First-principles data

LDA on r²SCAN+rVV10 geometries gives a free-standing ($\bar{1}$11) slab of monoclinic (P21/c) Hf$_{0.5}$Zr$_{0.5}$O$_2$ with 6 cation layers (Hf and Zr in alternate planes, with 2 H2O taken up on each face, doped with 1 Si for Hf per 44 Å² cell, dopants in the second cation layer at the face with the higher vacuum level before doping) (remark: the same calculation in r2SCAN+rVV10 missed its lab check) a segregation energy relative to the film center (negative = favorable) of -0.463 eV per Si.